{"formula": "methylated a-SiO2 slab modeling SiOCH, bearing 2.8 Si-CH3 groups and 1.4 OH groups per nm²", "case": "RuO4 adsorbed on a full inhibitor layer of butyl(dimethylamino)dimethylsilane (bound by SiMe2(nBu)(NMe2) + H* → SiC6H15* + C2H7N; 0.7 per nm²), 1.45 nm² cell", "xc": "r2SCAN+rVV10", "remark": "not checked against measurements; one patch of a glass that a learned potential made; the slab may have a lower form", "energy of molecular adsorption, with negative values meaning bound [eV]": -0.52}
{"formula": "Ru(0001) (clean surface)", "case": "methoxo(methyl)bis(methylcyclopentadienyl)hafnium adsorbed on a full inhibitor layer of acetylacetone (enol) (bound by Hacac → C5H7O2* + ½ H2; 2.5 per nm²), less one molecule per cell,, 1.57 nm² cell", "xc": "optB88-vdW//r2SCAN+rVV10", "remark": "not checked against measurements", "energy of molecular adsorption, with negative values meaning bound [eV]": -1.26}